{"compound": "NbMo3S8", "space_group": "Pmm2", "system": "P substituting for S (site 3 of 4), 3.12% P", "method": "PBE+D3(BJ)", "remark": "doubtful", "density of states N(E) averaged over approximately EF ± 0.4 eV [states/eV per atom]": 0.290}
{"compound": "Ge11 Si1", "space_group": "P1", "system": "Va(Ge)⁰ (site 11 of 11), Si-rich case, periodic cell with 24 atoms", "method": "r²SCAN", "remark": "doubtful: it includes the strain energy of another functional's geometry", "formation energy [eV]": 2.82}